Computed values

Ti(0001)/Pd$_{2}$Si(11$\bar{2}$1) by r2SCAN+rVV10 => interface spacing 2.01 Å
HoMg(110) (Pm$\bar{3}$m) on a La(0001) (P6$_{3}$/mmc) substrate by r2SCAN+rVV10 => interfacial work of separation 1.77 J/m2, shortest interatomic distance across the interface 3.24 Å, contact potential 0.38 eV
Pd$_{3}$Pb/β-Ga$_{2}$O$_{3}$(100) interface by r2SCAN with HSE06 band edges (remark: this method failed its lab check) => electron barrier height 0.51 eV, hole barrier height 3.67 eV
1L-SnSe$_{2}$/1L-Bi$_{2}$Te$_{2}$S by r2SCAN+rVV10 => adhesion energy 13.50 meV Å⁻², interlayer separation 3.583 Å, interfacial dipole 0.068 eV